Within DFT (r2SCAN), a Sb-for-S substitution in monoclinic Al2 Na2 S1 Se3 (space group C2) (substituted fraction x = 1/6) is found to have a total spin moment per cell of 1 μ_B and a largest local spin magnetic moment μ_spin of 0.353 μ_B.